* K4Ti4OI12 [Cm, monoclinic]: r2SCAN+U+rVV10 stiffness matrix element C46 0.2 GPa